Calculated properties

formula; space group; case; theory; remark; result; experimental value
an isolated pair of neutral Sn and Ta atoms; -; lowest electronic state found, positive if the Ta end is positive; scalar-relativistic r2SCAN; -; "dipole moment μ at an interatomic distance of 0.4 Å 0.30 D; dipole moment μ at an interatomic distance of 0.45 Å 2.63 D; dipole moment μ at an interatomic distance of 0.5 Å 4.91 D; dipole moment μ at an interatomic distance of 0.6 Å 5.34 D; dipole moment μ at an interatomic distance of 0.7 Å 4.85 D; dipole moment μ at an interatomic distance of 0.8 Å 4.37 D"; -
gaseous Si(OMe)3(OAc); -; name: (acetato)trimethoxysilane; binary-encounter-Bethe (BEB) theory on Hartree-Fock orbitals with an ωB97M-V threshold; not checked against measurements; "Maxwellian electron-impact ionization rate coefficient at Te = 2 eV 1.8e-16 m³/s; Maxwellian electron-impact ionization rate coefficient at Te = 3 eV 2e-15 m³/s; Maxwellian electron-impact ionization rate coefficient at Te = 5 eV 1.7e-14 m³/s; Maxwellian electron-impact ionization rate coefficient at Te = 10 eV 1.1e-13 m³/s"; -
one Na atom on free-standing monolayer 1H-MoS2 with two neighbouring empty S columns; -; where it lands, in a periodic sheet of 77 atoms; HSE06+rVV10 on r2SCAN+rVV10 geometries; -; "HOMO level, with the atom-side vacuum level as zero -5.51 eV; E_LUMO − E_vac (atom side) -4.33 eV"; -
antipolar orthorhombic ZrO2 (Pbca) with 3.12 cat.% Gd, 3.12 cat.% Sc and charge-compensating oxygen vacancies (1.56% of O sites); -; no applied stress, one SQS realization with cell contents Zr30GdScO63; r2SCAN+rVV10; not checked against measurements; "shortest lattice parameter of the pseudocubic cell 5.039 Å; middle pseudocubic lattice parameter 5.104 Å; longest pseudocubic lattice parameter 5.264 Å"; -
one H2S molecule on free-standing graphene with a six-atom hole (one ring) whose 6 rim atoms each carry one H; -; in its physisorption well; r2SCAN+rVV10; -; "centre-of-mass distance to the sheet's mid-plane 2.50 Å; lateral dist. from CoM to defect center 0.23 Å; angle between the line from the molecule's S to the mean of its H and the normal that points away from the sheet 92 degrees; net Bader charge on the molecule 0.03 e; shortest distance from the molecule's H to the sheet's H 2.64 Å; minimum distance between H of the molecule and C of the sheet 2.93 Å"; -
gas-phase dissociative ionization e⁻ + MeCH=NH → HCNH⁺ + CH3 + 2 e⁻; -; parent molecule: ethanimine; PBE0-D3(BJ)//ωB97X-D3(BJ); -; thermochemical reaction threshold ΔE(0 K) 11.02 eV; -
monoclinic Hf0.5Zr0.5O2 (P21/c) alloyed with Te at 3.12% of the metal sites; -; no applied stress, one SQS realization with cell contents Zr16Hf15TeO64; DFT-PBEsol; not checked against measurements; calculated E_gap (counting any defect levels) 3.1 eV; -
alpha-ThSi2-type LaSi2; I41/amd; -; RPBE; -; "cell length a 4.3755 Å; unit-cell edge length c 13.9418 Å"; a = 4.28, c = 13.75 Å (C_c (ThSi2 type))
normal spinel Al2MgO4; -; H_i; DFT-HSE06; "a lower state may be missing; the host's gap may be too narrow"; "(+/−) level relative to the valence band maximum 5.08 eV; (+/−) level's depth below the conduction band minimum 2.10 eV"; -
the reaction SiBr3* → SiBr2* + Br* on Si-terminated hexagonal MoSi2(10-11); -; -; harmonic transition-state theory on optB88-vdW//rev-vdW-DF2; "the same calculation in rev-vdW-DF2 missed its lab check on barriers; the surface itself rearranges"; "log10(kf/s⁻¹) at 200 °C 11.5; log10(kf/s⁻¹) at 300 °C 11.7; log10(kf/s⁻¹) at 400 °C 11.9; base-10 logarithm of the per-site reverse rate constant in s⁻¹ at 300 °C and unit coverages 3.9"; -
conversion of cyclo[CH2CHCHCHCH2CHCHCH]* to cyclo[CH2CHCHCHCHCHCHCH]* + H* over PtSi(011) (Si-terminated, axes chosen so that b < a < c); -; -; rev-vdW-DF2; -; "C-H bond length in the transition state (breaking bond) 1.49 Å; transition-state imaginary-mode wavenumber with immobile slab atoms, sign dropped 1063 1/cm; net atomic Bader charges summed over the adsorbate in the transition state -1.19 e; zero-point energy correction to the forward activation energy -0.17 eV"; -
gas-phase reaction Al(tfac)3 → Al(tfac)2 + tfac; -; tfac: trifluoroacetylacetonato; a collision-limit estimate on r2SCAN-D4//PBE0-D3(BJ); "not checked against measurements; the program warned about an electronic state"; "upper-bound log10 k(p→∞) at 200 °C, with k in s⁻¹ -22.2; upper-bound log10 k(p→∞) at 300 °C, with k in s⁻¹ -14.5; upper-bound log10 k(p→∞) at 400 °C, with k in s⁻¹ -9.1"; -
the gas-phase dissociative electron attachment e⁻ + SiH(SiH3)2 → Si(SiH3)2⁻ + H; -; -; r2SCAN-D4//ωB97X-D3(BJ); not checked against measurements; thermochemical reaction threshold ΔE(0 K) 0.99 eV; -
Ti(CH3) adsorbed on Si-terminated C54-TiSi2(111); -; -; rev-vdW-DF2; this method missed its lab check; formation energy (reference species: Ti(s), CH4(g), H2(g)) -0.08 eV; -
single Ni atom on free-standing monolayer 1H-MoS2 with a V_MoS3 vacancy complex (one Mo and three neighbouring S, cut from the upper face); -; in its adsorbed configuration, reached from the upper face; r2SCAN+rVV10; this method missed its lab check; out-of-plane position relative to the sheet centre plane -0.39 Å; -
single gas-phase pair of neutral Cl and Sb atoms; -; lowest state found, a positive value means Sb is the positive end of the dipole; scalar-relativistic r2SCAN; -; "dipole moment μ at an interatomic distance of 0.25 Å 3.45 D; dipole moment μ at an interatomic distance of 0.3 Å 4.64 D; dipole moment μ at an interatomic distance of 0.35 Å -3.87 D; dipole moment μ at an interatomic distance of 0.4 Å -3.45 D; dipole moment μ at an interatomic distance of 0.45 Å -3.01 D; dipole moment μ at an interatomic distance of 0.5 Å -3.41 D"; -